First-principles data

Q: What does r2SCAN give for W hopping between interstitial positions in c-Si (path: the lowest for long-range travel, charge +1) (remark: a change of spin could lower the barrier)?
A: The E_mig is 2.14 eV.

Task: estimate the ωB97M-V/SMD//B3LYP-D4 with no outer waters and a literature proton hydration energy result for the acid dissociation [Si(C₃H₃O₄)(OH)₃] ⇌ [Si(C₃H₂O₄)(OH)₃]⁻ + H⁺ in water (ligand, in any protonation state: malonate) (remark: this method missed its lab check; the method's mean absolute error on like measurements is 4.1 log units).
Answer: pKa value at 25 °C 1.7 and ΔrG° at 25 °C 9.9 kJ mol⁻¹

Task: estimate the B2GP-PLYP-D3(BJ)//ωB97X-D3(BJ) result for the gas-phase dissociative ionization e⁻ + Hnacnac → CH3NC(CH3)CHCCH3 + NHMe⁺ (rearranged) + 2 e⁻ (parent molecule: N,N'-dimethyl-2,4-pentanediimine (enamine)) (remark: this method's mean absolute error is over its lab check's limit).
Answer: thermochemical reaction threshold ΔE(0 K) 10.40 eV

Q: What does rev-vdW-DF2//r2SCAN+rVV10 give for the reaction O-H* + Ru(EtCp)(NC4H4) → O-Ru(NC4H4)* + EtCpH (Ru(EtCp)(NC4H4) = (ethylcyclopentadienyl)(pyrrolyl)ruthenium) on OH-terminated a-MoO₃ (4.1 OH/nm²) as a model for molybdenum native oxide (lateral cell area: 1.46 nm²) (remark: not checked against measurements; one patch of a glass that a learned potential made)?
A: The adsorbed-product state energy with respect to the isolated reactants is -0.13 eV, the reaction energy from the separated reactants to the separated products is 0.82 eV and the reaction energy for desorption of the gaseous product is 0.95 eV.